Calculated properties

SiF4/PtSi(011), Si-terminated, axes b < a < c | detailed balance with unit sticking on rev-vdW-DF2 (remark: this method missed its lab check on binding energies) | log₁₀ of the desorption rate coefficient in s⁻¹ at 200 °C 13.1 | log₁₀ of the desorption rate coefficient in s⁻¹ at 300 °C 13.3 | log₁₀ of the desorption rate coefficient in s⁻¹ at 400 °C 13.4
gas-phase reaction W(CO)5(OH2) → W(CO)5 + H2O | a collision-limit estimate on ωB97M(2)//PBE0-D3(BJ) (remark: not checked against measurements) | upper bound on log10(k∞/s⁻¹) at 200 °C 6.4 | upper bound on log10(k∞/s⁻¹) at 300 °C 8.2 | upper bound on log10(k∞/s⁻¹) at 400 °C 9.4
SiHCl adsorbed on Mo/Si-terminated tetragonal MoSi2(110) | r²SCAN+rVV10//rev-vdW-DF2 (remark: the same calculation in rev-vdW-DF2 missed its lab check; some starts fell apart, so it may be short-lived) | formation energy (gas-phase references: SiH4, HCl, H2) -1.98 eV
Sc in place of Ga paired with Sc in place of Ga at the 180° domain wall on (21-30) in wurtzite GaN, an IDB* with a kink every 2½ cells, whose step moves those kinks, charge 0, defect at (0.333, 0.667, 0) and (-0.667, -0.333, 0) of the non-polar parent's cell, one defect per 87 Å² of wall | PBEsol on r²SCAN+rVV10 geometries (remark: not checked against measurements) | ΔE_barrier for the DW to pass the defect, overall, easier direction 1.214 eV | Ea for domain-wall motion past the defect (overall, hard direction) 1.214 eV | ΔE‡ for motion of the undefected domain wall, same area of wall 1.095 eV
C2H4 on Ru(10-15) | rev-vdW-DF2 | nearest-neighbour C_ads–Ru_surf distance 2.13 angstrom | d_max(C-H) within the adsorbate 1.14 angstrom | d_C–C of the adsorbed species 1.44 angstrom
CH2-bridged OSG (SiCOH) with CH2 at 25% of the bridging sites (modeled as Si32C16O48H32), reaction Si-O + HBr → Si-Br + H-O of one molecule with one Si-O bond, at one Si–O–Si linkage of 130°, 1.63 Å breaking bond selected for a low-energy saddle point, target Si bonded to 3 O and 1 C, leaving O to 2 Si | r²SCAN on r²SCAN+rVV10 geometries (remark: barely checked against measurements; the glass is a bond-switching model; probably about 0.2 eV too low, to judge by coupled cluster on molecules; the attacked bond doesn't fully break) | saddle-point energy (isolated molecule + pristine glass taken as zero) 1.12 eV | E_act with respect to the molecule's most favorable state next to the bond 1.09 eV
amorphous Si2N2O surface with 1.7 NH2/nm², 3.4 OH/nm² and 3.4 NH/nm², etch step (*NH)2(*O)Si(OH) + HF(g) + NH3(g) → (*NH)(*O)SiF(OH) + *NH2 + NH3(g) (HF breaking the Si-N back bond, with NH3 as the proton's relay), Si site, starting coordination 2 O (1.62, 1.66 Å) + 2 N (1.70, 1.73 Å), rupture of the 1.73 Å bond, lateral cell area 1.18 nm² | r²SCAN+rVV10 (remark: one patch of a glass that a learned potential made; one site of one small amorphous model; the surface is metastable, as it has a lower form) | calculated pre-reaction bandgap of the thin slab with surface states 4.44 eV | calculated Eg of the thin slab at the TS, surface states included 4.13 eV
3C-SiC crystal (F-43m) with 3.0×10²¹ antimony atoms per cubic centimeter incorporated on 6.25% of its carbon sites, periodic dopants in the neutral charge state, lattice vectors of the r2SCAN-relaxed undoped host, spin-orbit effects omitted | HSE06 on r²SCAN geometries (remark: this method missed its lab check) | optical mass for the same number of electrons added to the frozen bands of the undoped host 0.402 m₀ | unscreened plasmon energy of the undoped host at matched electron density in the rigid-band approximation (RBA) 3.22 eV
interstitial H near the interface of amorphous Al2O3 on amorphous In3GaZn2O8, 5.8 Å into the amorphous Al2O3 from interface 1, bonded to 1 O at charge +1, bonded to 2 Al at charge -1 | DFT-HSE06 (remark: one site in one model; a metastable level; its depth differs with its charge; this method missed its lab check) | defect level (0/-1) above EV of a-In3GaZn2O8 1.86 eV | CTL (0/-1) depth below the a-In3GaZn2O8 CBM 0.41 eV | defect level (0/-1) above EV of a-Al2O3 1.97 eV | CTL (0/-1) depth below the a-Al2O3 CBM 3.47 eV
organosilicate glass (SiCOH) with two methyl groups to three Si (modelled as Si27C18O45H54), one He atom, at one cell's lowest site, centred 2.83 Å from the nearest atom of the undisturbed glass, closest contact He to H 2.83 Å, at rest | r²SCAN+rVV10 (remark: the glass is a bond-switching model) | highest harmonic eigenfrequency of the guest with the glass immobilised 70 1/cm
non-polar orthorhombic (Pbcn) Hf0.5Zr0.5O2 with Ce on 6.25% of the cation sites, clamped to the polar phase's (001) plane at -1% biaxial strain, in its own lowest orientation, one quasi-random Hf15Zr15Ce2O64 cell | DFT-PBEsol (remark: not checked against measurements) | calculated energy band gap (counting any defect levels) 2.23 eV
the reaction Mo(CH3)Cl* → MoCl* + CH3* on Mo(110) | RPBE//rev-vdW-DF2 | forward activation barrier from the adsorbed reactant 1.01 eV
amorphous In-Ga-Zn oxide (In:Ga:Zn = 1:2:1), O atom (of a hydroxyl; neighbours Ga at 2.05 Å (which has 4 O), Zn at 2.07 Å (4 O), In at 2.28 Å (5 O); H at 0.970 Å; 0.97 Å from the defect) at interstitial H (charge -1; as a hydroxyl; nearest metals Ga at 2.3 Å, Zn at 2.3 Å, In at 2.6 Å, Ga at 2.8 Å and Ga at 3.0 Å) | HSE06 ΔSCF on r²SCAN geometries (remark: a learned potential made the glass; it may ionize in a larger cell; metals trap two of the electrons, and in HSE06 such forms are almost never as stable as charge +1; without the cell's charged background, about 0.2 eV higher per unit of positive charge) | XPS chemical shift ΔEb of the O 1s level relative to its mean in the defect-free film 1.96 eV
the gas-phase dissociation CoCl(CO) → Co(CO) + Cl | CCSD(T)//ωB97X-D3(BJ) (remark: not checked against measurements) | energy required to break the bond at T = 0 K 4.64 eV
SiO2 (amorphous, 4.1 surface OH per nm²), N atom (in a molecule with no bond to the surface; bonded to H, C and N; donating an H bond to O) of intact adsorbed 1,2,4-triazole, adsorbate coverage of 0.69 per nm² | r²SCAN on r²SCAN+rVV10 geometries (remark: one small patch, and a learned potential made the glass; the surface is metastable, as it has a lower form) | ground-state partial charge on N from Bader analysis -0.89 e | Bader charge on core-ionised N, counting the hole's positive charge -0.95 e | adsorbate Bader electron gain in the core-hole state (overstates charge transfer) 0.11
C in fcc Rh (at the Σ7 (321)[-111] STGB), segregant areal density 1.23 nm^-2 | DFT-r2SCAN (remark: this method missed its lab check) | energy change on moving the solute from its most stable bulk Rh site to the most stable segregation site (negative if bound) -0.45 eV